Calculated properties

r2SCAN+rVV10 predicts that MgYCo4 [F-43m] has a net moment of 0.93 μB/atom.
PBEsol predicts that MgNbGa2 [P4/mmm, tetragonal] has a bulk modulus of 109 GPa.
MACE-MPA-0 (machine-learned potential) gives Mg2TiAl [P4/mmm] a shear modulus (Hill average) of 45.97 GPa, a Young's modulus (Hill average) of 111.7 GPa, an elastic constant C11 of 93.84 GPa, an elastic constant C12 of 57.56 GPa, an elastic constant C13 of 42.91 GPa and an elastic constant C33 of 112.2 GPa.
r²SCAN predicts that Ag3Ga [Pm-3m] (-0.8% biaxial strain in the (111) plane) has a volume of 16.8 Å³/atom.
PET-MAD-S 1.6+D3(BJ) (machine-learned potential) predicts that LuGe2NbO8 [I-4, tetragonal] has a lowest optical phonon at the zone centre (negative if imaginary) of 142.2 cm⁻¹, a mean lattice thermal conductivity at 300 K of 6.871 W/(m K), a lattice thermal conductivity across the c axis at 300 K of 8.245 W/(m K), a lattice thermal conductivity along the c axis at 300 K of 4.122 W/(m K) and a mean lattice thermal conductivity at 300 K with a single isotope of each element of 6.912 W/(m K).
HSE06 gives InNiBi [F-43m, cubic] (remark: doubtful: it includes the strain energy of another functional's geometry) an energy of formation of -0.10 eV/atom.
r²SCAN gives LiTaTe2 [P6_3/mmc, hexagonal] an energy of formation of -0.64 eV/atom.
PBEsol predicts that ZnInGaTe4 [I-4, tetragonal] (remark: doubtful) has a mean electron mass of 0.09 m_e.